[r²SCAN+rVV10] Ni₅SbTe₂ (No. 139), under an applied pressure of 2 GPa (remark: without LO-TO splitting): highest zone-center phonon frequency = 272 cm⁻¹
[r2SCAN] dicobalt nitride (No. 58), +0.8% (001) biaxial strain (remark: without LO-TO splitting): highest zone-center phonon frequency = 605 cm⁻¹
[r2SCAN] MgFeO2 (P4/mmm) (remark: doubtful: the run may have ended in a false, metastable or unconverged electronic or spin state; without LO-TO splitting): highest zone-center phonon frequency = 478 cm⁻¹
[HISS] WPt2 (Immm), at 12 GPa (remark: without LO-TO splitting): highest zone-center phonon frequency = 213 cm⁻¹
[PBEsol] Mg₂Be₃STe₄ (No. 160) (remark: without LO-TO splitting): highest zone-center phonon frequency = 589 cm⁻¹
[r2SCAN] AgAsSe (No. 62) (remark: without LO-TO splitting): highest zone-center phonon frequency = 266 cm⁻¹
[PET-OMat-S (machine-learned potential)] AuCuIn₂Te₄ (No. 121), in the AgCuIn₂Te₄ lattice (remark: without LO-TO splitting): highest zone-center phonon frequency = 160 cm⁻¹
[PBEsol] Zr4AuAg (P4/mmm) (remark: without LO-TO splitting): highest zone-center phonon frequency = 209 cm⁻¹
[LDA] GaCl₂I (No. 2) (remark: without LO-TO splitting): highest zone-center phonon frequency = 418 cm⁻¹
[PET-MAD-S 1.6 (machine-learned potential)] AgCuZnSiSe₄ (No. 82), +1% (100) biaxial strain (remark: without LO-TO splitting): highest zone-center phonon frequency = 391 cm⁻¹
[HSE06] Ti₃Fe₂Ga (No. 123) (remark: without LO-TO splitting): highest zone-center phonon frequency = 359 cm⁻¹
[PBEsol] TiRh2Cu (P4/mmm) (remark: without LO-TO splitting): highest zone-center phonon frequency = 244 cm⁻¹
[PBEsol] caesium niobate (No. 160) (remark: without LO-TO splitting): highest zone-center phonon frequency = 637 cm⁻¹
[r²SCAN+D3(BJ)-ATM] Sr₂AlAsO₆ (No. 225), +2% [111] uniaxial strain (remark: without LO-TO splitting): highest zone-center phonon frequency = 789 cm⁻¹
[PET-OMat-S (machine-learned potential)] TiTaPtAl₅ (No. 25) (remark: without LO-TO splitting): highest zone-center phonon frequency = 362 cm⁻¹
[PBEsol] BaAu (No. 166) (remark: without LO-TO splitting): highest zone-center phonon frequency = 114 cm⁻¹